Calculated properties

r²SCAN+U predicts that LiMoP₂O₇ (space group #4) (remark: the magnetic order is undecided) has a net magnetic moment of 0.27 μB per atom.
r2SCAN meta-GGA gives CaLu₂O₄ (space group #62) a net magnetic moment of 0.00 μB per atom.
r2SCAN meta-GGA predicts that Fe₅Ga₃ (space group #65) has a net magnetic moment of 1.63 μB per atom.
r²SCAN+rVV10 gives Pb₃CdSe₄ (space group #166) a net magnetic moment of 0.00 μB per atom.
r²SCAN+rVV10 gives delafossite CuGaO₂ (space group #166) a net magnetic moment of 0.00 μB per atom.
HSE06 hybrid DFT predicts that LiLa₂MoO₆ (space group #14) has a net magnetic moment of 0.10 μB per atom.
r²SCAN+rVV10 predicts that AgZnGaS₃ (space group #8) has a net magnetic moment of 0.00 μB per atom.
r2SCAN meta-GGA gives Mn3AuN (space group Pm-3m) (remark: the magnetic order is undecided) a net magnetic moment of 2.20 μB per atom.
r2SCAN meta-GGA predicts that MgZr2O5 (space group C2/c) has a net magnetic moment of 0.00 μB per atom.
r²SCAN+rVV10 predicts that HgInAsSe (space group #115) has a net magnetic moment of 0.00 μB per atom.
r2SCAN meta-GGA gives Ag₆Al (space group #12) a net magnetic moment of 0.00 μB per atom.
r2SCAN meta-GGA predicts that ThAl₃ (space group #194) has a net magnetic moment of 0.00 μB per atom.